Calculated properties

When the aqueous reaction HF + H10N6OSi4 (SMILES O[Si]12N[SiH]3N[SiH](N[SiH](N3)N1)N2) → H11FN6OSi4 (SMILES N[SiH]1N[SiH]2N[SiH](N1)N[Si](O)(F)N2) (in pure water, 1 M undissociated molecules, continuum solvation only) is calculated with r²SCAN-D4/SMD//B3LYP-D4 (remark: checked against only a few measurements; the continuum hydrates HF too weakly), the Gibbs energy of reaction at 25 °C is -135.8 kJ/mol.